Simulation summary

diaspore (aluminum oxide hydroxide), neutral Al vacancy, aluminum chemical potential at its upper limit / r²SCAN / formation energy E_f: 12.74 eV
ordered Hf₀.₁₂₅Ti₀.₈₇₅N (Fm3̄m), V in dilute solid solution / r²SCAN (remark: it replaces Hf) / enthalpy of solution at saturation: -0.17 eV / solute relaxation volume: -5.2 Å³ per solute atom / solute magnetic moment: 1.4 Bohr magnetons
germanium, Cu interstitial migration, q = +1 / HSE06 (remark: The lowest form's or the saddle's largest moves, in the smaller cell and then in HSE06, add up to over 0.8 Å, so HSE06's value is less sure) / migration energy (Em) for three-dimensional transport: 0.03 eV
Ba2CaOsO6 (Fm-3m), (111) surface, ending in half a plane of Ca over Ba / r²SCAN / work function: 1.85 eV
silver copper indium telluride AgCuIn₂Te₄ (I4̄), (101)-oriented surface, outermost layer Te, subsurface In and Te, from the bulk band edges / r2SCAN+rVV10 / valence band maximum below the vacuum level: 5.05 eV
Ba2CaC6O6N6 (R-3), La on Ba's site / r2SCAN with HSE06 band edges (remark: further charges may be stable) / unpaired electron count at charge +1: 0.00 / unpaired electron count at charge 0: 1
P2 S6 Sr2 (P2₁/c), Br at the S position, Wyckoff position 4e at (0.36, 0.5, 0.26) / r2SCAN with HSE06 band edges / zero-phonon line energy E_ZPL for capture of an electron by the defect with charge +1: 2.14 eV / structural relaxation energy after a defect of charge +1 captures an electron: 1.18 eV / average vibrational quantum for electron capture by a centre of charge +1: 27 meV / Huang–Rhys factor (lower bound) for electron capture in the +1 charge state: 44.3 / classical electron capture barrier ΔEb (initial charge +1): 0.20 eV / Eem (radiative e⁻ capture, initial charge +1): 0.96 eV
tantalum platinum selenide Ta₂Pt₃Se₈ (Pbam), Ta vacancy / r2SCAN with HSE06 band edges / (1+/0) CTL above the VBM: 0.35 eV / (1+/0) CTL below the CBM: 0.82 eV / (0/1-) CTL above the VBM: 0.69 eV / (0/1-) CTL below the CBM: 0.48 eV
strontium triarsenide (C2/m), neutral As vacancy, As-rich chemical potentials, position 8j, (x, y, z) = (0.14, 0.23, 0.81) / r2SCAN+rVV10 / unrelaxed formation energy E_f: 1.47 eV
tantalum dioxide (100) (P2₁/c), outermost layer O, subsurface Ta / r²SCAN / perpendicular relaxation of the outermost oxygen atoms away from the slab's central plane: -0.09 Å
cesium magnesium hydride CsMgH₃ (R3̄m), Mg self-interstitial, host decomposition products as atomic reservoirs / r2SCAN with HSE06 band edges (remark: further charges may be stable) / energy of formation for net charge +2 with the electron chemical potential at the VBM: -2.62 eV / energy of formation for net charge +1 with the electron chemical potential at the VBM: 0.03 eV / energy of formation for net charge 0 with the electron chemical potential at the VBM: 3.09 eV
HgTe₀.₆₁₉S₀.₃₈₁ (P3₂21), random substitutional alloy / r2SCAN+rVV10 / E_f: -0.16 eV atom⁻¹
Ca5 Ge2 N6 (C2/m), neutral Ge vacancy, 4i site at (0.34, 0, 0.92), Ge-rich conditions / r²SCAN / net moment change: 0.0 Bohr magnetons
zircon-type hafnium orthosilicate, Si vacancy / HSE06 (remark: v_Si(-4) may not be converged; v_Si can rearrange into a lower defect) / metastable (3-/4-) CTL above the VBM: 2.88 eV / metastable (3-/4-) CTL below the CBM: 4.36 eV
NdNi₂In intermetallic (Pmma), (101)-oriented surface, outermost layer Nd, subsurface Ni / r²SCAN / work function: 2.89 eV
rubidium sodium rhenium oxide Rb₂Na₃ReO₆ (C2/m), Mg at the Na position, 4h site at (0, 0.17, 0.5) / r2SCAN with HSE06 band edges (remark: further charges may be stable) / emission linewidth at 300 K for hole capture by the 0 charge state: 0.62 eV
ordered Sc₀.₅Al₀.₅N (Pmc2₁), Fe at the Sc position, in the growth environment that most promotes this defect / r2SCAN with HSE06 band edges / defect formation enthalpy with the Fermi energy at midgap: 0.55 eV
Fe4O5 (Cmcm), O migration by the vacancy mechanism, charge: -2, path: the easiest / r2SCAN+U on a learned potential's paths / migration barrier: 0.27 eV
lanthanum aluminum chromium sulfide La₃AlCrS₇ (P2₁), (001)-oriented surface, outermost layer S, subsurface S and La, from the bulk band edges / r²SCAN / electron affinity (EA): 3.92 eV
alpha-tin (111), outermost layer Sn, subsurface Sn / r²SCAN / work function: 4.54 eV [lab value: Sn (I41/amd): work function = 4.38 eV (average of many determinations)]
strontium yttrium aluminum oxide Sr₆Y₂Al₄O₁₅ (C2), (201̄)-oriented surface, outermost layer a half-occupied layer of Sr, subsurface O, from the bulk band edges / r²SCAN / valence band maximum below the vacuum level: 5.10 eV
Cu3 S1 Te3 V1 (R3m), Mo at the vanadium position, in the growth environment that most promotes this defect / r2SCAN with HSE06 band edges (remark: further charges may be stable) / defect formation enthalpy with the Fermi energy at midgap: 0.71 eV
lanthanum gold selenide LaAuSe₂ (Pbcm), (100)-oriented surface, outermost layer a half-occupied layer of Au, subsurface Se, from the bulk band edges / HSE06 / electron affinity (EA): 3.83 eV
MnP4 (Cc), (001) surface, ending in P over P and Mn / r²SCAN / surface energy averaged over both terminations: 1.02 J/m² / mean tensile surface stress averaged over in-plane directions: 1.3 N/m